compound & symmetry & system & functional & remark & result \\
\hline
hydroxylated α-cristobalite SiO2(101) (single silanols, 4.9 OH/nm²) & - & band of the Si-O stretch of OH bonded to Si (mixed with the bend of OH bonded to Si; motion of the slab's own bonds; the lower in wavenumber of 2 such; 2 modes per cell) at the reacting site before the step O-MoCl4* + BEt3 → O-MoEtCl3* + BEt2Cl (earlier: MoCl5 binds at O-H and loses Cl as HCl), 1.6 nm² cell & DFT-PBEsol & such values missed their lab check in r2SCAN+rVV10 & harmonic wavenumber (intensity-weighted mean) 902 cm-1 \\
O vacancy near the amorphous SiO2/β-Ga2O3(-201) interface & - & 1.2 Å into the β-Ga2O3 from interface 2, at a site bonded to 3 Ga + 1 Si & TASK & one site in one model; a metastable level in HSE06; not converged with the cell's size; the same calculation in HSE06 missed its lab check & transition level above valence band of β-Ga2O3 (+2/+1) 3.26 eV \\
indium phosphide & - & interstitial As, neutral, 1 unpaired electron & DFT-r2SCAN & its structure depends on the supercell's size & on-site force constant of As (softest direction) 10.0 eV/Å²; on-site force constant of As (intermediate direction) 10.0 eV/Å²; on-site force constant of As (stiffest direction) 11.1 eV/Å² \\
adsorbate-free Pt(111) surface & - & ordered monolayer of the sulfonic acid C10H5F17O3S (R-SO3H → RSO3* + ½ H2, R = 1H,1H,2H,2H-perfluorodecyl) & optB88-vdW on rev-vdW-DF2 geometries & not checked against measurements; a small difference, which magnifies errors & reaction energy per added molecule (on going from 2.50 to 3.00 per nm², negative if favourable) -2.3 eV \\
ordered Hf0.5Zr0.5O2 & Pc & Y at the Hf position paired with Mg at the Hf position, polar orthorhombic phase, Hf and Zr in alternate (001) planes, charge 0, spin 1/2, about C1 symmetry, nucleus: Zr with 7 O at 2.05 to 2.27 Å, 2.09 Å from the atom with the most spin & r²SCAN on HSE06 geometries & a lower, rearranged state exists & quadrupole coupling eQVzz/h of ⁹¹Zr 25.8 MHz; net spin on the atom (in its Voronoi cell) -0.014 electrons \\
adsorbate-free Cu(100) surface & - & ordered monolayer of the phosphonic acid C11H26NO3P (R-PO(OH)2 → RPO3H* + ½ H2, R = 11-aminoundecyl), 3.94 molecules per nm², 1 per cell & r²SCAN+rVV10 on rev-vdW-DF2 geometries & not checked against measurements & reaction energy per molecule (from the uncoated surface and the gas, negative if favourable) -2.88 eV; work function of the uncoated surface 4.69 eV \\
alpha-Al2O3 & R-3c & interstitial Ir, charge +2, spin 1/2, about Ci symmetry, nucleus: Al with 6 O at 1.78 to 2.15 Å, 2.29 Å from the atom with the most spin, mean of 2 alike & DD-PBE0 on HSE06 geometries & - & quadrupole coupling eQVzz/h of ²⁷Al -4.20 MHz; net spin on the atom (in its Voronoi cell) -0.004 electrons \\
m-ZrO2(010) with TiN(001) top and bottom electrodes and 5.5 additional O atoms per nm² & - & N atom (bonded to 1 N at 1.36 Å and 3 Ti at 2.03 to 2.04 Å; bonded to the added N; in the electrode's outer plane) at N on O's site (0.7 Å outside the electrode's outer plane) in a stack & PBEsol ΔSCF on r²SCAN geometries & atoms' shifts narrowly missed their lab check; one small model of the interface; includes a wider rearrangement of the stack; atoms move off their sites & core-level N 1s binding energy (from the Fermi level, calibrated to one measured line) 397.48 eV; core-level N 1s binding-energy shift (relative to the mean line inside the electrode without the defect) 0.08 eV; initial-state part of the N 1s shift (relative to the mean line inside the electrode without the defect) -0.14 eV; final-state (screening) part of the N 1s shift (relative to the mean line inside the electrode without the defect) 0.22 eV \\
hexagonal osmium & P6_3/mmc & Re solute atom at an Os lattice site near the I2 SF on (0001) & RPBE on r²SCAN geometries & not checked against measurements & segregation energy (on the site nearest the fault plane, negative if bound) 0.045 eV; segregation energy (on the lowest site near the fault, negative if bound) -0.011 eV \\
tetragonal lead titanate & P4mm & Er at the Ti position & DD-RSH-CAM & this method missed its lab check on levels & emission width at 300 K (electron capture at charge 0) 0.57 eV \\
bilayer of BiTeBr (Te-Bi-Br from the bottom) in AbC AbC stacking & - & sites lettered from the bottom, anions in capitals & DFT (LDA) & not checked against measurements & interlayer spacing between the facing atomic planes 2.851 Å; electrostatic potential step (vacuum above minus below) -1374.0 mV; interlayer shear mode of rigid layers 15.1 cm-1; interlayer breathing mode of rigid layers 24.5 cm-1 \\
2H-MoTe2 (space group P63/mmc) with I replacing 2.08% of the Te atoms (5.4×10²⁰ cm⁻³) & - & bulk layered crystal, periodic array of neutral dopants, at the undoped r2SCAN+rVV10 lattice, no spin-orbit coupling & r²SCAN on r²SCAN+rVV10 geometries & the same calculation in HSE06 missed its lab check; the sampled k-points may miss some valleys & optical effective mass of the electrons 0.623 m_e; unscreened plasma energy 1.09 eV \\
hydroxylated anatase TiO2(001) surface (4.7 terminal OH/nm²) & - & C atom (in C7H18NSi, which has no bond to the surface; bonded to 2 H, N and C; one of 2 alike) of reacted trimethyl(pyrrolidino)silane (turned into C7H18NSi (with H from the slab, with no bond to the surface)), coverage 0.78 per nm² & r²SCAN+rVV10 & the real surface's full reconstruction is left out; other products may be lower & bond length C-H 1.09 Å; bond length C-N 1.51 Å; bond length C-C 1.52 Å; height above the adsorbate-free surface's top heavy atom 2.3 Å \\
clean β-Si3N4(0001) surface & - & surface Si atom (bonded to 3 N and H; 0.4 Å below the adsorbate-free surface's top heavy atom) beside reacted SiHMe3 (split into C2H7Si (on N and Si) and CH3 (on Si)), coverage 0.67 per nm² & r²SCAN on r²SCAN+rVV10 geometries & the surface is metastable, as it has a lower form; other products may be lower & Bader charge of Si (ground state) 2.96 e; Bader charge of Si (with the core hole, counting its charge) 2.74 e \\
(10-10) face of AlN, otherwise bare & - & reaction Cl* + H* → HCl(g) (recombinative desorption) at two top atoms that face each other across a trough (Al-Cl and N-H), 1.23 nm² cell & HSE06-D3(BJ)//r²SCAN+rVV10 & not checked against measurements & reaction energy (to the separated products) 3.34 eV \\
the reaction RuCl2(CO)* → RuCl(CO)* + Cl* on Al/Ru-terminated RuAl(110) & - & - & harmonic transition-state theory on rev-vdW-DF2 & this method missed its lab check on barriers & log10 of the forward rate constant in s⁻¹ (200 °C) 10.8; log10 of the forward rate constant in s⁻¹ (300 °C) 11.1; log10 of the forward rate constant in s⁻¹ (400 °C) 11.3; log10 of the backward rate constant in s⁻¹ (300 °C, per site at unit coverages) 9.6 \\
decomposition of (CH3)2NNH2* to CH3N(CH2)NH2* + H* over Ir(111) in the presence of coadsorbed cyclopentadienyl (Cp) at 1.9 nm⁻² & - & 1.61 nm² cell & harmonic transition-state theory on RPBE//rev-vdW-DF2 & the layer has a lower arrangement that the search missed; any barrier to entering the layer is left out; may be too fast, as any rise to the separated fragments isn't counted & log10 of the reaction probability per collision from the gas (300 °C, if the layer doesn't block it) -12.6 \\
gaseous GeH3Et & - & name: ethylgermane & G0W0@ωB97X-D3(BJ)//ωB97X-D3(BJ) & not checked against measurements & binding energy of occupied level 8 (counted from the highest, with levels of like energy grouped) 20.7 eV; binding energy of occupied level 9 (counted from the highest, with levels of like energy grouped) 24.4 eV \\
amorphous In-Ga oxide (In:Ga = 1:1) & - & In atom (neighbours O at 2.07, 2.09, 2.21, 2.22, 2.26 and 2.47 Å; nearest metal Ga at 2.95 Å; 3.39 Å from the defect) at an O vacancy (charge +2; the missing O was bonded to 1 In and 2 Ga; nearest metals Ga at 1.8 Å, Ga at 2.3 Å, In at 2.5 Å, In at 3.1 Å and In at 3.4 Å) & LAK on r²SCAN geometries & such values missed their lab check, which had only other elements; a learned potential made the glass & quadrupole coupling C_Q of ¹¹⁵In -282 MHz; field-gradient asymmetry η 0.32 \\
reactant complex of the gas-phase ligand exchange Ti(CH3)Cl3 + Al(N(CH3)2)3 → Ti(N(CH3)2)Cl3 + Al(N(CH3)2)2(CH3) & - & singlet & PBE0-D3(BJ)//ωB97X-D3(BJ) & not checked against measurements & enthalpy at 298 K relative to the separated reactants -124.9 kJ/mol \\
amorphous In-Zn oxide (In:Zn = 1:1) & - & Zn atom (bonded to 5 O; 3.34 Å from the defect) at interstitial H (charge -1; as a hydroxyl; nearest metals Zn at 2.3 Å, Zn at 2.5 Å, In at 2.8 Å, Zn at 3.3 Å and In at 3.3 Å) & HSE06 on r²SCAN geometries & such values missed their lab check; a learned potential made the glass; it may ionize in a larger cell; metals trap two of the electrons, and in HSE06 such forms are almost never as stable as charge +1 & quadrupole coupling C_Q of ⁶⁷Zn 19.5 MHz \\
MoF6 adsorbed on Ge(100)-(2×1) with one OH and one H per dimer, all OH on the same side of the row & - & coverage 0.78 per nm², intact & rev-vdW-DF2//r²SCAN+rVV10 & not checked against measurements; the gap nearly closes, so it's sensitive to the cell and method & adsorption energy (negative if bound) -0.73 eV \\
GaSb (F-43m) with C on 6.25% of the Ga sites (1.1×10²¹ cm⁻³) & - & periodic array of neutral dopants, at the undoped r2SCAN+rVV10 lattice, no spin-orbit coupling & LAK on r²SCAN geometries & not checked against measurements; its carriers are neither clearly free nor bound & energy of the conduction valley at L relative to the band edge (undoped host) 0.132 eV; energy of the conduction valley at 0.81 of the way from Γ to X relative to the band edge (undoped host) 0.467 eV \\
monoclinic zirconia & - & Ca at the Zr position, charge -1, spin 1/2, about C1 symmetry, nucleus: Zr with 7 O at 2.04 to 2.24 Å, 2.12 Å from the atom with the most spin & DFT-HSE06 & this charge is never the stable one; the isotropic part lacks core polarization & axial ⁹¹Zr hyperfine coupling b (A∥ = a + 2b) 0.61 MHz \\